According to r²SCAN, a Ga atom (neighbours O at 1.82, 1.83 and 1.85 Å; H at 1.58 Å; nearest metal Ga at 3.07 Å; 1.58 Å from the defect) at an O vacancy holding one H (charge +1; as H on metal; the missing O was bonded to 3 Ga; nearest metals Ga at 1.9 Å, Ga at 2.0 Å, Ga at 2.1 Å, Ga at 3.0 Å and Ga at 3.5 Å) in amorphous Ga-Zn oxide (Ga:Zn = 5:1) (remark: such values missed their lab check; a learned potential made the glass) has a ⁷¹Ga NMR quadrupolar coupling parameter C_Q of 8.5 MHz and a quadrupolar asymmetry parameter η_Q of 0.28. At the transition-state theory with Eckart tunneling on ωB97M-V//ωB97X-D3(BJ) level, the vapor-phase conversion of MoO2Cl2 and BBr3 into MoO2BrCl and BBr2Cl by exchange of ligands (remark: not checked against measurements) shows a decadic logarithm of the reaction rate constant in cm³ per molecule per second at 100 °C in the high-pressure limit of -19.8, a decadic logarithm of the reaction rate constant in cm³ per molecule per second at 200 °C in the high-pressure limit of -18.8, a decadic logarithm of the reaction rate constant in cm³ per molecule per second at 300 °C in the high-pressure limit of -18.2 and a decadic logarithm of the reaction rate constant in cm³ per molecule per second at 400 °C in the high-pressure limit of -17.7.